Compound, Case, Functional, Remark, ¹⁷O NMR quadrupolar coupling parameter C_Q [MHz]
InGaZnO₄ (amorphous), "O atom (bonded to 2 In and 1 Ga; 3.68 Å from the defect) at interstitial H (charge +1; as a hydroxyl; nearest metals Zn at 2.4 Å, In at 2.7 Å, In at 2.9 Å, Zn at 2.9 Å and In at 2.9 Å)", LAK on r2SCAN geometries, such values missed their lab check; a learned potential made the glass; includes a lasting rearrangement of the glass, 4.55